DFT results

Compound & Symmetry & System & Method & Remark & Result & expt. \\
\hline
YScAl3N5 & Imm2 & - & PBEsol & - & calculated electronic band gap 0.94 eV & - \\
Ni3Fe & I4/mmm & neutral Ni vacancy (site 1 of 2), 32-atom cell, Ni-rich & PET-OMat-S (machine-learned potential) & - & ΔEf 1.53 eV & - \\
CaMg4Y & P-6m2 & - & PBEsol & - & E_f -0.09 eV per atom & - \\
GeYSbTe4 & - & neutral Sb antisite on the Y site (Sb_Y) in a sheet, cell size N_atoms = 28 & r²SCAN & doubtful & VBM depth below vacuum 3.95 eV & - \\
Sc2AlN3 & I4/mmm & (110) surface, 6.6 Å thin film & r²SCANh & - & VBM depth below vacuum 4.12 eV & - \\
GaAl2P2As & Imm2 & (010) surface, 7.8 Å thin film & r²SCAN+D3(BJ) & - & electron affinity (EA) 4.18 eV & - \\
zinc-blende ZnO & - & - & PBE+D3(BJ)+U & - & calculated Eg^dir 1.207 eV & band gap 3.27 eV (zinc blende) \\
WS2 & P63/mmc & two-dimensional crystal, 1-layer slab & PBE+D3(BJ) & - & conduction-band effective mass 0.31 mₑ & - \\
SnGe3 & P3m1 & - & LDA & - & lattice constant a 4.115 Å; c 6.814 Å & - \\
BaSrTi2O6 & Pmm2 & Fe replacing Ti (Fe_Ti) (site 1 of 2), 1-in-8 replacement & r²SCAN & doubtful: the run may have ended in a false, metastable or unconverged electronic or spin state & net spin magnetization integrated over the cell 2 μ_B; maximum atom-resolved spin moment 1.789 μ_B & - \\
W2Mo3S3Se7 & Cm & neutral W vacancy (next to 2 S and 4 Se), 30-atom cell, from the pure elements & MS2 & doubtful: it includes the strain energy of another functional's geometry & ΔEf 5.37 eV & - \\
Li4NI & R-3m & neutral Li vacancy (V_Li) (6-fold site), pure-element reservoirs, 24-atom supercell & SevenNet-0 (machine-learned potential) & - & ΔEf 0.60 eV & - \\
Hf3ZrO8 & Amm2 & neutral interstitial Hf (Hf_i), pure-element reservoirs, 24-atom supercell & SevenNet-l3i5 (machine-learned potential) & - & ΔEf 4.90 eV & - \\
IrRh5 & C2/m & (100) surface, 19.9 Å thin film & PBE & - & work function Φ 5.11 eV & - \\
LaNiSi & I41md & neutral La vacancy, 30-atom cell & r²SCAN & doubtful: the average over energy may be far from the value at the Fermi level itself, and can even change the other way & density of states N(E) averaged over approximately EF ± 0.4 eV 0.711 states/eV per atom & - \\
AlCu & - & (001) film, about 13 Å thick (on the ordered crystal's own axes), with Au for the outermost Cu & PBE & - & work function Φ 4.62 eV & - \\